Computed values

| compound | space group | functional | remark | ΔE_mix vs. P63/mmc Os and P63/mmc Co [meV per atom] |
|---|---|---|---|---|
| CoOs₅ | R32, no. 155 | optB88-vdW | doubtful: it includes the strain energy of another functional's geometry | 45.59 |